First-principles data

Q: What does DFT-LDA give for a 2D sheet of α-plumbous oxide (space group P4/nmm, no. 129) (3-layer)?
A: The cleaving energy is 0.33 J m-2.

Task: estimate the rev-vdW-DF2 result for a 2D sheet of alpha-germanium(II) sulfide (3-layer).
Answer: cleaving energy 0.52 J m-2